Simulation summary

According to r2SCAN molecular dynamics, one impact of a neutral 25 eV Ar atom on F-passivated 2×1 Si(100) surface with each dimer atom capped by a single F (incident along the normal, aimed at a point 0.1 Å from the middle of the widest gap between the top atoms, on a line that passes 1.89 Å from Si 1.2 Å below the top and 0.15 Å from Si 2.5 Å below the top, slab at 0 K, at the moment of the greatest force on the projectile) (remark: the slab is thin for this impact; one trajectory, not a mean) has a depth of the incident particle beneath the highest host atom (negative when above) of 1.12 Å.

According to r2SCAN molecular dynamics, one impact of a neutral 4 eV Xe atom on clean Pt(111) surface (approach at 45° from perpendicular, extrapolated incoming path passing two first-layer Pt atoms at 1.09 and 1.00 Å, target temperature 0 K, depth increasing inward from the highest host atom) (remark: one trajectory, not a mean) has an instantaneous penetration depth of the projectile at 148.6 fs of -2.06 Å, an instantaneous penetration depth of the projectile at 178.6 fs of -2.16 Å, an instantaneous penetration depth of the projectile at 214.6 fs of -2.52 Å, an instantaneous penetration depth of the projectile at 250.6 fs of -2.94 Å, an instantaneous penetration depth of the projectile at 322.6 fs of -3.80 Å and an instantaneous penetration depth of the projectile at 358.6 fs of -4.23 Å.

At the r2SCAN molecular dynamics level, one impact of a neutral 5 eV F atom on bare m-HfO2(-111) surface (incident along the normal, aimed at a point 0.1 Å from the highest Hf atom, on a line that passes 1.69 Å from O at the top and 0.10 Å from Hf 0.9 Å below the top, slab at 0 K, depths below the host's highest atom, negative above it) (remark: one trajectory, not a mean) shows an instantaneous penetration depth of the projectile at 1.2 fs of -3.06 Å, an instantaneous penetration depth of the projectile at 9.9 fs of -2.43 Å, an instantaneous penetration depth of the projectile at 18.3 fs of -1.80 Å, an instantaneous penetration depth of the projectile at 26.2 fs of -1.16 Å, an instantaneous penetration depth of the projectile at 34.9 fs of -0.60 Å and an instantaneous penetration depth of the projectile at 38.9 fs of -0.66 Å.

At the r2SCAN molecular dynamics level, one impact of a neutral 25 eV H atom on clean W(110) surface (at normal incidence, aiming point 0.1 Å from the highest W atom, line of incidence 0.10 Å from surface W and 1.48 Å from W at a depth of 2.1 Å, substrate at 0 K, depths relative to the highest substrate atom, positive into the substrate) (remark: one trajectory, not a mean; leaves out the loss to the electrons, which may be larger) shows an instantaneous penetration depth of the projectile at 0.1 fs of -2.86 Å, an instantaneous penetration depth of the projectile at 1 fs of -2.23 Å, an instantaneous penetration depth of the projectile at 1.9 fs of -1.60 Å, an instantaneous penetration depth of the projectile at 2.8 fs of -0.98 Å, an instantaneous penetration depth of the projectile at 3.4 fs of -0.80 Å and an instantaneous penetration depth of the projectile at 4.4 fs of -1.19 Å.

At the r2SCAN molecular dynamics level, one impact of a neutral 5 eV Cl atom on bare Cu(111) (incident along the normal, aimed at a point 0.1 Å from the highest Cu atom, on a line that passes 0.10 Å from Cu at the top and 1.36 Å from Cu 2.1 Å below the top, slab at 0 K, depths below the host's highest atom, negative above it) (remark: one trajectory, not a mean) shows an instantaneous penetration depth of the projectile at 102.3 fs of -2.76 Å, an instantaneous penetration depth of the projectile at 142.5 fs of -2.83 Å, an instantaneous penetration depth of the projectile at 172.9 fs of -2.46 Å, an instantaneous penetration depth of the projectile at 198.4 fs of -1.96 Å, an instantaneous penetration depth of the projectile at 242.8 fs of -2.18 Å and an instantaneous penetration depth of the projectile at 283 fs of -2.06 Å.

At the r2SCAN molecular dynamics level, one impact of a neutral 14 eV Ar atom on graphite (0001) (approach at 45° from perpendicular, extrapolated incoming path passing two first-layer C atoms at 1.42 and 0.43 Å, target temperature 0 K, depth increasing inward from the highest host atom) (remark: one trajectory, not a mean) shows an instantaneous penetration depth of the projectile at 1.3 fs of -3.27 Å, an instantaneous penetration depth of the projectile at 9.2 fs of -2.81 Å, an instantaneous penetration depth of the projectile at 17.2 fs of -2.36 Å, an instantaneous penetration depth of the projectile at 25.7 fs of -1.95 Å, an instantaneous penetration depth of the projectile at 31.5 fs of -1.76 Å and an instantaneous penetration depth of the projectile at 35.7 fs of -1.67 Å.

At the r2SCAN molecular dynamics level, one impact of a neutral 25 eV Ar atom on bare Si0.5Ge0.5(100), with buckled dimers (p(2×2)) (incident along the normal, aimed at a point 0.1 Å from the middle of the widest gap between the top atoms, on a line that passes 0.51 Å from Ge 2.9 Å below the top and 1.52 Å from Ge 4.3 Å below the top, slab at 0 K, depths below the host's highest atom, negative above it) (remark: one trajectory, not a mean) shows an instantaneous penetration depth of the projectile at 1.2 fs of -2.12 Å, an instantaneous penetration depth of the projectile at 7.1 fs of -1.47 Å, an instantaneous penetration depth of the projectile at 13 fs of -0.82 Å, an instantaneous penetration depth of the projectile at 19 fs of -0.17 Å, an instantaneous penetration depth of the projectile at 25.2 fs of 0.47 Å and an instantaneous penetration depth of the projectile at 32.2 fs of 1.11 Å.